Calculated properties

YPt6Ga4 (space group P-6m2) was studied in r2SCAN, where its density of states at the Fermi energy equals 0.43 per eV per atom.
monoclinic C$_{2}$HO$_{2}$Cl$_{3}$ (space group #14) was studied in r2SCAN+rVV10, where its electron density-of-states effective mass equals 11 m₀, its effective density of states at the conduction band edge at room temperature equals 9.2e+20 cm^-3, its CB1–CB2 separation equals 0.00 eV, its m$_{h}$* equals 10 m₀, its density of states effective mass of holes equals 13 m₀ and its VB effective density of states at room temperature equals 1.2e+21 cm^-3.
Within r2SCAN, orthorhombic Sc$_{3}$P$_{2}$S (space group #71) is found to have a P-site V$_{zz}$ of 0.28 ×10²¹ V/m², an electric field gradient asymmetry η at the phosphorus nucleus of 0.49, a S-site V$_{zz}$ of -0.53 ×10²¹ V/m², an electric field gradient asymmetry η at the sulfur nucleus of 0.82, a S NQCC (absolute value) of 0.893 MHz and a highest-frequency S NQR line of 0.494 MHz.
tetragonal Sr$_{4}$ScV$_{3}$O$_{12}$ (space group #139) was studied in r2SCAN+U, where its mean Sr Bader volume equals 15.5 Å^3, its mean Sc Bader volume equals 7.7 Å^3, its mean V Bader volume equals 6.5 Å^3 and its mean O Bader volume equals 12.3 Å^3.
ThH2Se (space group Pmmn) was studied in r2SCAN, where its H NQCC (absolute value) equals 0.036 MHz, its highest-frequency H NQR line equals 0.028 MHz, its Se-site V$_{zz}$ equals 4.01 ×10²¹ V/m² and its electric field gradient asymmetry η at the selenium nucleus equals 0.04.
Within r2SCAN, Au4InAl (space group C2/m) is found to have an imaginary part of the dielectric constant due to interband transitions at 0.5 eV of 51, an imaginary part of the dielectric constant due to interband transitions at 0.75 eV of 47, an imaginary part of the dielectric constant due to interband transitions at 1 eV of 42, an imaginary part of the dielectric constant due to interband transitions at 1.25 eV of 30, an imaginary part of the dielectric constant due to interband transitions at 1.5 eV of 21 and an imaginary part of the dielectric constant due to interband transitions at 2 eV of 12.
Within r2SCAN, BaRhIn3 (space group Pnma) is found to have a PDOS(E$_{F}$) of barium 5d orbitals per eV per atom of Ba of 0.55, a PDOS(E$_{F}$) of rhodium 4d orbitals per eV per atom of Rh of 0.56, a PDOS(E$_{F}$) of indium 5s orbitals per eV per atom of In of 0.052 and a PDOS(E$_{F}$) of indium 5p orbitals per eV per atom of In of 0.42.
Within r2SCAN, triclinic Ba$_{3}$P$_{4}$O$_{13}$ (space group #2) is found to have an average Ba Bader charge of 1.71 e, an average P Bader charge of 3.86 e and an average O Bader charge of -1.58 e.
Within r2SCAN, monoclinic Y$_{2}$Fe$_{2}$CP$_{2}$ (space group #12) is found to have a magnetic moment per atom of 0.00 μB per atom.
C16H16N2 (space group Cc) was studied in r2SCAN+rVV10, where its closest C–H contact distance equals 1.08 angstrom, its closest C–N contact distance equals 1.29 angstrom and its C–C nearest-neighbor distance equals 1.38 angstrom.
K4BaF6 (space group R-3c) was studied in r2SCAN shifted to the HSE06 gap, where its refractive index at 589 nm (E ⊥ c) equals 1.41 and its refractive index n$_{c}$ at 589 nm equals 1.42.
Sr2CaLaSe4 (space group P2/m) was studied in r2SCAN+rVV10, where its elastic stiffness C44 equals 47.6 GPa, its elastic stiffness C55 equals 45.9 GPa, its elastic stiffness C66 equals 35.3 GPa, its elastic stiffness C15 equals -15.8 GPa, its elastic stiffness C25 equals 17.0 GPa and its elastic stiffness C35 equals 0.1 GPa.